First-principles data

* orthorhombic ordered Mg0.5Zn0.5S(010) surface in Pmc2_1, 20.3 Å thin film: DFT (PBEsol) calculated band gap 2.59 eV
* BaCa2Mg2In2 in R-3m: r2SCAN meta-GGA calculated band gap 0.00 eV